Calculated properties

C49 HfSi2 (Cmcm), +1.5% biaxial strain in the (010) plane, other dimensions held / HSE / lowest zone-center optical phonon frequency (negative if imaginary) 101.0 1/cm